First-principles data

Within r²SCAN+rVV10, a free-standing (100) slab of polar orthorhombic (Pca21) Hf0.5Zr0.5O2 with 4 cation layers (c as the polar axis, Hf and Zr alternating plane by plane, 2 O removed from each face of the 26 Å² slab cell with 2 F added for each one) (remark: not checked against measurements; the k-mesh can miss a band edge) is found to have an electron affinity (from the bulk band edge, polarization's positive face) of 4.92 eV and an electron affinity (from the bulk band edge, polarization's negative face) of 4.95 eV.
Within RPBE//rev-vdW-DF2, the reaction CH* → C* + H* on Si/Ti-terminated C54-TiSi2(131) (axes a < b < c) (remark: not checked against measurements; the surface itself rearranges) is found to have a reaction energy (each species adsorbed separately) of 0.85 eV.
A bismuth dopant on a gallium site in alpha-gallium oxide was studied in r2SCAN meta-GGA, where its distance from the Bi atom to its nearest neighbour, O (charge +2) equals 2.05 Å, its displacement of the Bi atom from the lattice site (charge +2) equals 0.01 Å, its distance from the Bi atom to its nearest neighbour, O (charge +1) equals 2.13 Å, its displacement of the Bi atom from the lattice site (charge +1) equals 0.14 Å, its distance from the Bi atom to its nearest neighbour, O (charge 0) equals 2.20 Å and its displacement of the Bi atom from the lattice site (charge 0) equals 0.28 Å.
Within r²SCAN+rVV10//rev-vdW-DF2, the surface step CH2CH(CH2)O* + O* → CH2CH(CH)O* + OH* on the (211) face of rhodium (remark: not checked against measurements; the slab's lower magnetic state isn't used) is found to have a reaction energy (each species adsorbed separately) of -0.70 eV.
Within transition-state theory on rev-vdW-DF2//r²SCAN+rVV10, the reaction [CH3O]* + Hf(NMe2)4 → NMe2* + [CH3O]Hf(NMe2)3 (Hf(NMe2)4 = tetrakis(dimethylamido)hafnium) at a full inhibitor layer of trimethoxy(propyl)silane (bound by Si(nPr)(OMe)3 → SiC5H13O2* + CH3O*; 1.7 per nm²) on clean (100) surface of TiN (cell footprint 1.78 nm², gas pressure set to 10 Pa) (remark: not checked against measurements; an unconfirmed saddle; its electronic state is in doubt; with estimated vibrations) is found to have a Arrhenius activation energy of the reaction from the adsorbed state (250 °C) of 1.13 eV and a log10 of the rate constant of the reaction from the adsorbed state in s⁻¹ (250 °C) of -3.1.
Within PBEsol on HSE06 geometries, a gold–fluorine defect pair (Au(Si)–F(i)) in silicon (Si) (charge +1, spin 1/2, about Cs symmetry, nucleus: Au with 6 Si at 2.44 to 2.91 Å and 1 F at 2.57 Å, part of the defect, 2.46 Å from the atom with the most spin) (remark: transition-metal guests' couplings missed their lab check) is found to have an isotropic ¹⁹⁷Au hyperfine coupling a of -27.4 MHz and an axial ¹⁹⁷Au hyperfine coupling b (A∥ = a + 2b) of 11.1 MHz.
Within B2GP-PLYP-D3(BJ)//ωB97X-D3(BJ), the gas-phase dissociative ionization e⁻ + Ti(O)H2 → Ti(O)H⁺ + H + 2 e⁻ (remark: not checked against measurements) is found to have a thermochemical threshold energy at 0 K of 10.14 eV.
Within r2SCAN meta-GGA, an In atom (bonded to 6 O; to 5 O without the defect; 2.61 Å from the defect) at interstitial H (charge -1; as a hydroxyl; nearest metals Zn at 2.3 Å, In at 2.5 Å, In at 2.6 Å, In at 3.0 Å and Ga at 3.5 Å) in low-density amorphous InGaZnO4 (5.53 g/cm³) (remark: not checked against measurements; a learned potential made the glass; metals trap two of the electrons, and in HSE06 such forms are almost never as stable as charge +1; includes a lasting rearrangement of the glass; without the cell's charged background, about 0.2 eV higher per unit of positive charge; with the core hole its sign may differ) is found to have an initial-state In 1s binding-energy shift (relative to its element's mean in the defect-free film) of -0.78 eV and an initial-state In 1s binding-energy shift (relative to the same atom without the defect) of -0.54 eV.
Within r²SCAN+rVV10//rev-vdW-DF2, the reaction Nb(CH3)* → Nb(CH2)* + H* on Si-terminated NbSi2(10-12) (remark: this method puts whole depositions too far uphill) is found to have a reaction energy (each species adsorbed separately) of -0.14 eV.
Within r²SCAN+rVV10, the reaction MoCl5 → MoCl4* + Cl* at a full inhibitor layer of CF3COOH (bound by CF3COOH → C2OF3* + O* + ½ H2; 3.9 per nm²), less one molecule per cell, on clean (110) facet of Mo (1.54 nm² of surface per supercell) (remark: not checked against measurements; the inhibitors move aside, over an unknown barrier) is found to have a reaction energy (from the separated reactants to the adsorbed products) of -2.27 eV.
orthorhombic Ba3Ti2O7 (Fmm2, #42) was studied in DD-PBE0 on r²SCAN+rVV10 geometries, where its theoretical band gap equals 3.9 eV.
Magnesium in an interstitial position in germanium (Ge) (net charge +2 e) was studied in DFT (PBEsol) (remark: the host's gap nearly or wholly closes in this functional), where its on-site force constant of Mg (in any direction) equals 5.8 eV/Å².